r²SCAN gives the (111) surface of VNi12CuZn2 [I4/mmm] a work function of 4.91 eV.